{"formula": "AsNa₂O₄Tl", "sg": "I4̄2m, tetragonal", "case": "keeping the Na₂TlPO₄ lattice", "xc": "BLYP", "effective mass of electrons [m0]": 0.70}
{"formula": "AlB₂N₂P", "sg": "P3m1, trigonal", "xc": "PBEsol", "effective mass of electrons [m0]": 0.40}